DFT results

| Crystal | Symmetry | Functional | Calculated VBM–CBM gap [eV] |
|---|---|---|---|
| HgCuAgGeSe₄ | I-4, no. 82 | DFT-HSE06 | 0.42 |
| LaBO₃ | Pnma, no. 62 | HSE06+D3 | 6.80 |
| LiBC | P63/mmc | DFT-HSE06 | 1.62 |
| In₇Pt₃ | Im-3m, no. 229 | DFT-PBEsol | 0.00 |
| Ag₃K₂RbAs₂ | R-3m, no. 166 | DFT-HSE06 | 1.62 |
| InRh₃ | P6₃/mmc, no. 194 | DFT-r2SCAN | 0.00 |
| SrMo₂O₁₂As₂ | P2₁/c, no. 14 | DFT-HSE06 | 4.34 |
| MgSi₁₆O₃₂ | P2/m, no. 10 | DFT-HSE06 | 3.25 |
| Al₂SrSe₄ | Cccm, no. 66 | evGW0 | 4.96 |
| MgTeO₄ | P2/c, no. 13 | DFT-HSE06 | 3.65 |
| GeSi3O8 | P3221 | DFT-HSE06 | 6.94 |
| LiNbO3-type ZnGeO₃ | - | DFT-HSE06 | 3.78 |
| AsSe₂ | C2, no. 5 | DFT-HSE06 | 1.96 |
| Sn₂Rb₂O₃ | R-3m, no. 166 | DFT-HSE06 | 1.65 |
| SnBa₃N | P2₁/c, no. 14 | r²SCANh | 0.50 |
| ThLi₄Ge₂ | P4₂/mnm, no. 136 | DFT-r2SCAN | 0.00 |
| Sr₂K₃SbO₆ | C2/m, no. 12 | DD-r²SCANH with spin-orbit coupling | 5.66 |
| SnTe₃ | P2₁/m, no. 11 | r²SCAN+rVV10 | 0.00 |
| In₇Te₁₀ | R32, no. 155 | an optimally tuned hybrid with spin-orbit coupling | 1.85 |
| Sr3W2O9 | C2/c | r²SCANh | 4.17 |
| AlTe | R-3m, no. 166 | HSE06+D3 | 1.26 |
| BaAlO₄B | Cccm, no. 66 | DFT-HSE06 | 6.30 |
| HgMgTe₂ | I-42d, no. 122 | DD-r²SCANH with spin-orbit coupling | 1.57 |
| Cd₃Te₂Se | Cc, no. 9 | an optimally tuned hybrid with spin-orbit coupling | 1.67 |